Calculated properties

RPBE ΔSCF on r²SCAN+rVV10 geometries gives a surface Ru atom (bonded to 9 Ru, and to F of the adsorbate; level with the adsorbate-free surface's top heavy atom; one of 8 alike) beside reacted NF3 (split into N (on Ru) and 3 × F (on Ru)) on bare (0001)-oriented ruthenium surface (surface coverage 0.99 nm⁻²) (remark: its lab check passed, but had no case like this; other products may be lower) a Ru 3d5/2 BE (vs. EF, one-point calibration to experiment) of 279.76 eV and a Ru 3d5/2 core-level shift with respect to the substrate line of -0.24 eV. r²SCAN ΔSCF on r²SCAN+rVV10 geometries gives a surface Ru atom (bonded to 6 Al and 4 Ru, and to 2 C of the adsorbate; 0.1 Å above the adsorbate-free surface's top heavy atom; one of 2 alike) beside intact adsorbed HfCp(NMe2)3 on bare (110) face of RuAl (surface coverage 1.00 nm⁻²) (remark: its lab check passed, but had no case like this; partly dissociated, with a bond stretched by over 18%; its calibration, in a metal, may not carry over; at best metastable, as a reacted form is lower) a Ru 3d5/2 BE (vs. EF, one-point calibration to experiment) of 278.91 eV.